Ag2AuSbSe4 (#82) by r2SCAN+rVV10 -> states at the Fermi level per eV per atom of its element (Ag 4d) 0.013, states at the Fermi level per eV per atom of its element (Au 5d) 0.028, states at the Fermi level per eV per atom of its element (Sb 5s) 0.002, states at the Fermi level per eV per atom of its element (Sb 5p) 0.002, states at the Fermi level per eV per atom of its element (Se 4p) 0.032
PdPtCu2 intermetallic (#225) by r2SCAN -> interband ε2 (3 eV) 10, interband ε2 (5 eV) 5.0
Sr2Bi3 intermetallic (#52) by r2SCAN+rVV10 -> density 7.60 g/cm³
YPd2Ga3 intermetallic (#63) by r2SCAN -> field gradient Vzz (Y) -2.54 ×10²¹ V/m², field gradient's asymmetry (Y) 0.45, field gradient Vzz (Pd) -3.38 ×10²¹ V/m², field gradient's asymmetry (Pd) 0.57, quadrupole coupling size (Pd) 53.9 MHz, highest NQR line (Pd) 15.3 MHz
calcium copper gallium germanide (CaCuGaGe2) (#119) by r2SCAN -> absorption of a small sphere in water (400 to 700 nm) 11 μm²/μm³, absorption of a small sphere in water (700 to 1350 nm) 5.9 μm²/μm³
Ta3Mo13 intermetallic (#38) by r2SCAN -> states at the Fermi level per eV per atom of its element (Ta 5d) 0.29, states at the Fermi level per eV per atom of its element (Mo 4d) 0.45
TbMgSn intermetallic (#139) by r2SCAN -> electrons per atom (filled shells, Tb 5d) 2.3, band centre from the Fermi level (filled shells, Tb 5d) -1.72 eV, electrons per atom (filled shells, Sn 5s) 1.5, band centre from the Fermi level (filled shells, Sn 5s) -7.45 eV, electrons per atom (filled shells, Sn 5p) 3.5, band centre from the Fermi level (filled shells, Sn 5p) -2.09 eV
URh5Zn2 intermetallic (#139) by r2SCAN -> volume 14.6 Å³/atom
rubidium iron oxide (Rb4Fe2O5) (#15) by r2SCAN+U -> volume 19.9 Å³/atom
SbAsTeSe2 (R3m) by r2SCAN+rVV10 -> electron density of states mass 0.12 m_e, effective density of conduction states at 300 K 1.1e+18 per cm³, distance to the next conduction band 0.47 eV, hole mass 0.25 m_e, hole density of states mass 0.25 m_e, effective density of valence states at 300 K 3.1e+18 per cm³
Si (#8) by r2SCAN -> calculated band gap 1.39 eV [experimental value: Si (crystalline, Fd-3m): band gap 1.1 eV]
rubidium potassium ruthenium fluoride (Rb2KRuF6) (#12) by r2SCAN shifted to the HSE06 gap -> refractive index at 589 nm (at 47° from a) 1.50, refractive index at 589 nm (along b) 1.51, refractive index at 589 nm (at 12° from c) 1.51
ZrH2Se (R3m) by r2SCAN shifted to the HSE06 gap -> refractive index at 589 nm (across c) 2.87, refractive index at 589 nm (along c) 3.77
TaNbMo4 (Cmmm) by r2SCAN -> permittivity at 633 nm (ε1) -0.23, permittivity at 633 nm (ε2) 25
barium lead zirconium oxide (Ba3PbZr2O9) (#164) by HSE06 -> calculated least direct gap 4.66 eV, calculated band gap with spin-orbit coupling 4.43 eV, calculated least direct gap with spin-orbit coupling 4.69 eV
Ti3Nb2MoB4 (Amm2) by r2SCAN -> field gradient Vzz (Nb) 7.59 ×10²¹ V/m², field gradient's asymmetry (Nb) 0.13, quadrupole coupling size (Nb) 58.7 MHz, highest NQR line (Nb) 9.77 MHz, field gradient Vzz (Mo) 3.20 ×10²¹ V/m², field gradient's asymmetry (Mo) 0.85
Y6AgGa5 intermetallic (#65) by r2SCAN -> permittivity at 633 nm (ε1) -1.5, permittivity at 633 nm (ε2) 26
Sr2Au4Zn3Bi intermetallic (#115) by r2SCAN -> volume 22.8 Å³/atom
Te2I2Br2 (P1) by r2SCAN+rVV10 -> distance to the next valence band 0.28 eV
lead scandium aluminum selenide (Pb2ScAlSe5) (#36) by r2SCAN+rVV10 -> electrons per atom (filled shells, Pb 6s) 1.9, band centre from the valence band top (filled shells, Pb 6s) -7.26 eV, electrons per atom (filled shells, Pb 6p) 1.5, electrons per atom (filled shells, Sc 3d) 1.6, electrons per atom (filled shells, Al 3p) 1.7, electrons per atom (filled shells, Se 4p) 4.6
Ba2Au5Ga2 intermetallic (#123) by r2SCAN -> states at the Fermi level per eV per atom of its element (Ba 5d) 0.42, states at the Fermi level per eV per atom of its element (Au 5d) 0.057, states at the Fermi level per eV per atom of its element (Ga 4s) 0.087, states at the Fermi level per eV per atom of its element (Ga 4p) 0.46
lead bismuth cadmium oxide (PbBi2CdO6) (#146) by r2SCAN -> field gradient Vzz (Pb) 13.6 ×10²¹ V/m², field gradient's asymmetry (Pb) 0.00, field gradient Vzz (Cd) 8.34 ×10²¹ V/m², field gradient's asymmetry (Cd) 0.00
kesterite Ag2Se4SiZn by r2SCAN -> electrons per atom (filled shells, Ag 4d) 9.9, band centre from the valence band top (filled shells, Ag 4d) -3.06 eV, electrons per atom (filled shells, Zn 3d) 10, band centre from the valence band top (filled shells, Zn 3d) -6.72 eV, electrons per atom (filled shells, Si 3p) 2.2, electrons per atom (filled shells, Se 4p) 4.8
EuMnOTe2 (#12) by r2SCAN -> formation energy -1.60 eV/atom
K5TlF8 (I-4) by r2SCAN -> distance to the next valence band 0.00 eV
Zn3(PO4)2 (P21/c) by r2SCAN -> shear modulus 38.9 GPa, Young's modulus 102 GPa, Poisson ratio 0.31, density 4.42 g/cm³, hydrostatic bulk modulus 85.1 GPa, universal anisotropy index 0.74 [experimental value: Zn3(PO4)2 (monoclinic): density 4 g/cm³ (288 K)]
calcium platinum gallium germanide (Ca2Pt4Ga3Ge) (#115) by r2SCAN -> bulk modulus 121 GPa
hedyphane (As3Ca2ClO12Pb3) by r2SCAN shifted to the HSE06 gap + SOC -> refractive index at long wavelengths 1.99, electronic permittivity 3.95, refractive index at 589 nm 2.04, birefringence at long wavelengths 0.020, birefringence at 589 nm 0.024, Abbe number 26 [experimental value: refractive index 2.03 (hedyphane, single crystal, at 589 nm, in the basal plane, natural Sr-bearing sample), size of the birefringence 0.01 (hedyphane, single crystal, at 589 nm)]
Ru3Rh6Pt2 intermetallic (#2) by r2SCAN -> states at Fermi level with spin-orbit coupling 1.05 per eV per atom, cohesive energy with spin-orbit coupling 5.47 eV/atom
Mg5Pd2 intermetallic (#194) by r2SCAN -> bulk modulus 67 GPa
C10H16ClN2S4Sb (#2) by r2SCAN+rVV10 -> formation energy -0.15 eV/atom
iron palladium telluride (FePd6Te) (#123) by HSE06 -> calculated band gap 0.00 eV